Computed values

Crystal, Symmetry, Functional, Remark, Bare electronic contribution to r13 [pm/V], Bare electronic contribution to r51 [pm/V], Bare electronic contribution to r33 [pm/V]
CaAgInF6, No. 102, r2SCAN meta-GGA, signs depend on the cell's orientation, 0.58, 0.56, -0.15